intermetallic CaHfTiPt₂ in I4̄m2 by GGA-PBEsol → elastic stiffness coefficient c33 166.5 GPa, elastic stiffness coefficient c44 34.45 GPa, directionally averaged bare plasma frequency 3.013 eV, intraband plasma energy for polarisation parallel to the basal plane 2.921 eV, c-axis unscreened plasma energy 3.187 eV, (ρλ)_avg over directions 21.13 10⁻¹⁶ Ω m²
SrPt3Tl2 in P6/mmm by r²SCAN → lowest ω_opt(Γ) (< 0 if imaginary) -55.73 cm^-1
LuSbI6 in C2 by SevenNet-0+D3(BJ) (machine-learned potential) (remark: without LO-TO splitting) → highest Γ-point phonon frequency 125 cm^-1
PbAg2SiS3Se in P1 by r²SCAN → electron band mass 0.53 m_0
intermetallic Ta₆W₄CuRh in I4/mmm by r2SCAN+D3(BJ)-ATM → volume 16.3 Å^3/atom
RbMgBiBr₆ (rubidium magnesium bismuth bromide) in P312 by LDA (remark: doubtful: it relaxed to a cell whose proportions differ from the given one's by over 8%) → Debye temperature (elastic) 115.4 K
intermetallic AgZn₄Al₂ in C2/m by optPBE-vdW (remark: doubtful) → density of electronic states g(E) within roughly 0.2 eV on either side of the Fermi level 0.337 states/eV per atom
intermetallic TiTaNb₂ in Pmmm by r²SCAN → calculated density 9.713 g/cm³, average nearest-neighbor distance 2.839 Å, a 3.279 Å, length of lattice vector b 4.635 Å, lattice constant c 4.664 Å, average distance from the Nb site to its 8 nearest neighbors 2.845 Å
monoclinic WP₂, (100) biaxial strain, ε = +1.5% by HSE → density of electronic states g(E) within roughly 0.2 eV on either side of the Fermi level 0.164 states/eV per atom, elastic strain energy 8.302 meV/atom, average in-plane stress (tensile positive) 6.026 GPa
intermetallic WPt₂Cu in Pmmm by HSE → polycrystalline shear wave velocity 2.500 km s⁻¹, Debye temperature (elastic) 342.4 K
InGa4As5 in I-4 by r²SCAN → calculated density 5.362 g/cm³, average nearest-neighbor distance 2.473 Å, a 9.092 Å, lattice constant c 5.757 Å, average distance from the As site to its 4 nearest neighbors 2.493 Å
Hg₂Cd₅S₆Se in Imm2, uniaxial strain ∥ [100]: +2% by PET-OMat-S (machine-learned potential) → lowest ω_opt(Γ) (< 0 if imaginary) 24.18 cm^-1
Ag3TeSe3Br in R3m by r²SCAN → volume 28.6 Å^3/atom
intermetallic SrAgZn₂Sn in Imm2 by r²SCAN → electron-phonon coupling strength λ 0.631, electronic mean free path at T = 300 K 5.651 nm
Zn2Sn2P3As in C2 by GGA-PBEsol → heat of formation -0.18 eV per atom
intermetallic CoPt₂Ni in P4/mmm by GGA-PBEsol → lowest ω_opt(Γ) (< 0 if imaginary) 107.2 cm^-1
intermetallic ScNiSn in P6₃mc by PET-OMat-S (machine-learned potential) → elastic stiffness coefficient c44 53.89 GPa, Poisson's ratio (Voigt–Reuss–Hill average) 0.293, longitudinal wave speed c_L in a polycrystal 4.813 km s⁻¹, polycrystalline shear wave velocity 2.602 km s⁻¹, Debye temperature (elastic) 327.3 K
YLu2F3Br6 in C2/m, +1% uniaxial strain along [001], other dimensions held by r2SCAN+D3(BJ) (remark: without LO-TO splitting) → highest Γ-point phonon frequency 514 cm^-1
ordered Mg₀.₄Cd₀.₂Zn₀.₄S in I4̄m2 by GGA-PBEsol → hole effective mass (harmonic mean over directions) 0.547 m_0, arithmetic mean of the Voigt and Reuss shear moduli 22.87 GPa, Young's modulus (Voigt–Reuss–Hill average) 61.51 GPa, elastic stiffness coefficient c11 104.7 GPa, elastic stiffness coefficient c12 34.85 GPa
ordered SrMnSn₀.₂₅Ge₀.₇₅ in I4mm by GGA-PBEsol (remark: not the ground state) → density of electronic states g(E) within roughly 0.4 eV on either side of the Fermi level 0.858 states/eV per atom, spin polarization near E_F -11.33 %, arithmetic mean of the Voigt and Reuss shear moduli 23.90 GPa, Young's modulus (Voigt–Reuss–Hill average) 59.24 GPa, highest Gamma-point phonon wavenumber of the calculated cell 223.6 cm^-1, largest on-site spin moment 3.285 Bohr magnetons
ScAgO₂ (scandium silver oxide) in P6₃/mmc, 4 GPa by PET-OMAD-S (machine-learned potential) (remark: without LO-TO splitting) → highest Γ-point phonon frequency 697 cm^-1
LiAgIn₂Se₄ (lithium silver indium selenide) in I4̄ by GGA-PBEsol → computed band-gap energy 0.76 eV
Ba2AgCu in R3m by AM05 → computed band-gap energy 0.00 eV
Mg2CoSn in P63/mmc, -1% uniaxial strain along [11-20] by r²SCAN → a 4.396 Å, lattice constant c 8.673 Å, calculated density 5.216 g/cm³, average nearest-neighbor distance 2.679 Å, minimum distance from Co to its nearest neighbors 2.524 Å, first-shell Co bond distance (max.) 2.974 Å
Ga2Sc3N5 in R3m by GGA-PBEsol → hole effective mass (harmonic mean over directions) 0.793 m_0
intermetallic Zr₂Al in I4/mcm by r²SCAN → ρ_ab (phonon-limited, 300 K) 52.04 uOhm cm, e-ph resistivity at 300 K (I ∥ c) 32.29 uOhm cm, electron-phonon coupling strength λ 0.542, electronic mean free path at T = 300 K 3.251 nm; vs experiment: Zr2Al (phase not stated): resistivity 80 μΩ cm (293 K)
CsRbLi2S2 in P4mm by OFR2 → heat of formation -1.29 eV per atom
InAgSe₂O₈ in C2/m by GGA-PBEsol → heat of formation -0.78 eV per atom
ZrRuNiMg in F-43m by r²SCAN → density of electronic states g(E) within roughly 0.2 eV on either side of the Fermi level 0.301 states/eV per atom, Fermi-surface average of v_F 3.677 10⁵ m/s, directionally averaged bare plasma frequency 2.711 eV, (ρλ)_avg over directions 25.90 10⁻¹⁶ Ω m²
AgSnI3 in P1 by SevenNet-l3i5+D3(BJ) (machine-learned potential) (remark: doubtful: the cell is unstable against strain in DFT) → bulk modulus K 20 GPa
MgNb₂O₆ (magnesium niobium oxide) in P2₁/c by HLE17 (remark: doubtful) → electron band mass 2.20 m_0
HgZn3S2Se2 in Pmm2 by GGA-PBEsol → polycrystalline shear wave velocity 2.102 km s⁻¹, Debye temperature (elastic) 249.8 K